{"formula": "gas-phase ligand exchange between Sn(CH3)3Cl and Al(CH3)3 to form Sn(CH3)4 and Al(CH3)2Cl", "xc": "PBE0-D3(BJ)//ωB97X-D3(BJ)", "remark": "not checked against measurements", "reaction enthalpy at 298 K [kJ/mol]": -42.4}